Computed values

formula, symmetry, case, method, remark, result, experimental value
Rb2CoF5, C2/m, -, r2SCAN meta-GGA, -, net magnetization 0.00 Bohr magnetons per atom, -
PrBiSe2Cl2, P4mm, in the unit cell of PrBiTe2Cl2, HSE06 hybrid DFT, -, theoretical bandgap 1.98 eV, -
ZnS, R3m, -, HSE06 hybrid DFT, -, theoretical smallest direct gap 3.511 eV, "ZnS (zincblende, F-43m): band gap = 3.8 eV (direct)"
W2CoPtP2, Pmn2_1, (001) in-plane biaxial strain of -1.5%, DFT (PBE), -, unit cell dimension a 3.903 Å; b lattice parameter 5.734 Å; unit-cell parameter c 7.139 Å; mass density 14.21 g/cm^3; mean nearest-neighbour (NN) spacing 2.261 Å; minimum first-shell distance around Co 2.177 Å, -
WMoS2Se2, P-6m2, (0001) in-plane biaxial strain of +3%, DFT-LDA, -, cell volume per atom 19.0 Å3/atom, -
BaSr2MgGe2O8, P-3m1, -, SevenNet-0+D3(BJ) (machine-learned potential), -, c44 46.27 GPa; Hill-averaged Poisson ratio 0.265; polycrystalline longitudinal sound velocity 5.679 km/s; aggregate shear-wave velocity VS 3.213 km/s; Debye temperature (elastic) 440.8 K, -
RhCuAl2, C2/m, -, r2SCAN meta-GGA, -, cell volume per atom 13.6 Å3/atom, -
YScAlInN4, Cm, -, RPBE, -, theoretical bandgap 1.50 eV, -
KMgSb, P4/nmm, -, r2SCAN meta-GGA, without LO-TO splitting, ω_max(Γ) 269 cm⁻¹, -
BaAl2HfO6, I-42m, -, DFT (PBEsol), -, E_f -3.02 eV per atom, -
BN, -, "sheet, +2.4% uniaxial strain along a shortest lattice vector", Tersoff (force field), -, total energy per atom referenced to zero strain 11.93 meV/atom; uniaxial stress (tension positive) 5.873 N/m, -
InGa2N3, I-4m2, -, DFT (PBEsol), -, cell volume per atom 12.6 Å3/atom, -
PbTe, P63/mmc, -4.5% biaxial strain in the (0001) plane, r2SCAN meta-GGA, -, total energy per atom referenced to zero strain 27.13 meV/atom; avg. in-plane stress (+ = tension) -2.748 GPa, -
Zn3GeO4, R3m, (0001) in-plane biaxial strain of +1.5%, vdW-DF2, -, total energy per atom referenced to zero strain 3.946 meV/atom; avg. in-plane stress (+ = tension) 2.865 GPa, -
Cu2PdSn, Fm-3m, -, AM05, doubtful: it includes the strain energy of another functional's geometry, E_f -0.16 eV per atom, -
HgCd4S3Se2, R3m, -, Stillinger-Weber (force field), -, GH 33.57 GPa; E_Hill 84.44 GPa; c11 105.6 GPa; c12 35.17 GPa; c13 32.68 GPa; c33 110.3 GPa, -
Hf2ZrTiN4, Cm, (001) in-plane biaxial strain of -0.8%, DFT (PBE), -, electronic DOS in a window of about ±0.2 eV centered on the Fermi energy 0.371 states/eV per atom; total energy per atom referenced to zero strain 2.698 meV/atom; avg. in-plane stress (+ = tension) -4.389 GPa, -
Ba2BiTaO6, Amm2, in the unit cell of Pb2BiTaO6, DFT (PBEsol), doubtful, hole conductivity effective mass (directional harmonic mean) 0.316 m0, -
La2Si2O7, Fd-3m, "ε_[001] = -2.4%, uniaxial", DFT (PBE), -, total energy per atom referenced to zero strain 4.483 meV/atom; axial stress under uniaxial loading (tensile positive) -5.121 GPa, -
rhombohedral Al4C3, -, "ε_[1-100] = +1.2%, uniaxial", revPBE+D3(BJ), doubtful, electron band mass 0.33 m0, -
Ru4Pt2NiAl7, P4mm, at 8 GPa, r2SCAN meta-GGA, -, cell volume per atom 12.9 Å3/atom, -
TiGe, P6_3mc, in the unit cell of SnGe, MACE-MPA-0 (machine-learned potential), -, c11 34.84 GPa; c12 24.05 GPa; c13 38.54 GPa; c33 -24.48 GPa; c44 7.94 GPa, -
BaFe2P2I2, Immm, -, PBEsol+U, "doubtful: the cells may differ in a second way, such as a distortion that only some of them made, so their differences needn't come from the stated change", net magnetization 0.67 Bohr magnetons per atom, -
NiAl, R-3m, "+1.6% (0001) biaxial strain, out-of-plane dimension fixed", DFT (PBEsol), -, electronic DOS in a window of about ±0.2 eV centered on the Fermi energy 0.412 states/eV per atom; average Fermi velocity 6.278 10⁵ m/s, -
NdMnGa4, Cmcm, -, DFT (PBE), -, cell volume per atom 18.8 Å3/atom, -
InScN2, R3m, -, PET-MAD-S 1.6+D3(BJ) (machine-learned potential), -, c44 38.11 GPa; Hill-averaged Poisson ratio 0.345; polycrystalline longitudinal sound velocity 6.222 km/s; aggregate shear-wave velocity VS 3.027 km/s; Debye temperature (elastic) 411.2 K, -
CaCuOS, Pmmm, at 5 GPa, MACE-MPA-0 (machine-learned potential), -, cell volume per atom 15.8 Å3/atom, -
HfZrO4, Pc, "ε_[010] = +1.6%, uniaxial", HSE06@PBE, -, theoretical bandgap 6.05 eV, -
AgIn2, C2/m, -, DFT (PBEsol), -, E_f 0.03 eV per atom, -
YSc2N3, P-3m1, -, PET-MAD-S 1.6+D3(BJ) (machine-learned potential), -, GH 149.6 GPa; E_Hill 349.7 GPa; c11 366.0 GPa; c12 79.78 GPa; c13 75.97 GPa; c33 390.9 GPa, -
Sc2GeTiO7, Cm, -, MACE-MPA-0 (machine-learned potential), without LO-TO splitting, ω_max(Γ) 858 cm⁻¹, -
PtGe2, P6/mmm, -, DFT (PBEsol), -, theoretical bandgap 0.00 eV, "PtGe2 (Pnnm): band gap = 0 eV (metallic, no gap)"